{"compound": "MgZnAl4Se8", "space_group": "F-43m", "method": "DFT-PBEsol", "static dielectric constant ε_0": 12.5}
{"compound": "Janus SnSSe", "system": "+1.2% biaxial strain in the (0001) plane", "method": "PBE+D3(BJ)", "remark": "doubtful", "static dielectric constant ε_0": 19.4}